Calculated properties

Task: estimate the DFT (PBEsol) result for the (11-20) surface of PdAg5Sn2 (space group P3m1) (4.6 Å film).
Answer: workfunction 4.45 eV

Task: estimate the r2SCAN meta-GGA result for the (100) surface of NbW4 (space group C2/m) (13.0 Å film).
Answer: workfunction 4.37 eV

Q: What does DFT (PBEsol) give for a (100)-oriented surface of tetragonal SrMgHfPt$_{2}$ (space group I-4m2, No. 119) (4.3 Å thick)?
A: The workfunction is 3.08 eV.

Task: estimate the DFT (PBEsol) result for a (101)-oriented surface of tetragonal Y$_{4}$Ag (space group I4/mmm, No. 139) (3.5 Å thick).
Answer: workfunction 3.00 eV

Q: What does r2SCAN meta-GGA give for a slab cut parallel to the (110) plane of ordered Ta$_{1.5}$Nb$_{0.5}$Mn (parent-cubic {110} orientation, thickness of about 9 Å, with replacement of the outermost manganese by rhenium)?
A: The workfunction is 4.71 eV.

Task: estimate the r2SCAN+SOC result for a (110)-oriented surface of tetragonal PdAl$_{4}$Si (space group I4$_{1}$/amd, No. 141) (4.2 Å thick).
Answer: workfunction 4.51 eV

Q: What does r2SCAN+SOC give for a (010)-oriented surface of monoclinic Ag$_{5}$Sn (space group C2/m, No. 12) (8.8 Å thick) (remark: doubtful)?
A: The workfunction is 3.92 eV.

Task: estimate the DFT (PBEsol) result for a (110) film of InGaBi2 (about 13 Å thick (on the ordered crystal's own axes), with Sb for the outermost Bi).
Answer: workfunction 4.17 eV

Task: estimate the DFT-LDA result for a slab cut parallel to the (001) plane of Sc$_{2}$GaSn$_{3}$ (ca. 8 Å thick, in the ordered crystal's own setting, outermost Sn sites occupied by Zn).
Answer: workfunction 3.46 eV

Q: What does r2SCAN meta-GGA give for a (010)-oriented surface of monoclinic Y$_{2}$Fe$_{2}$CSn$_{2}$ (space group C2/m, No. 12) (6.1 Å thick) (remark: doubtful)?
A: The workfunction is 4.11 eV.

Q: What does DFT (PBEsol) give for the (110) surface of Cu2HgGeS2Se2 (space group Fmm2) (8.4 Å film)?
A: The workfunction is 5.46 eV.

Q: What does DFT (PBEsol) give for a (10-10)-oriented surface of hexagonal TiAl$_{2}$ (space group P6$_{3}$/mmc, No. 194) (13.2 Å thick)?
A: The workfunction is 4.11 eV.

Q: What does optB88-vdW give for a (110) film of CaMgAuIn (about 12 Å thick (on the ordered crystal's own axes))?
A: The workfunction is 4.12 eV.

Task: estimate the HSE06 hybrid DFT result for a slab cut parallel to the (11-20) plane of HgSnBi$_{2}$ (parent-cubic {110} orientation, thickness of about 9 Å, with replacement of the outermost mercury by zinc).
Answer: workfunction 4.43 eV

Q: What does r2SCAN+SOC give for a (110)-oriented surface of tetragonal MoCu$_{4}$ (space group I4/mmm, No. 139) (7.2 Å thick)?
A: The workfunction is 4.41 eV.

Q: What does HSE06 hybrid DFT give for the (110) surface of BaSr2Pd2 (space group Cmc21) (13.2 Å film)?
A: The workfunction is 2.52 eV.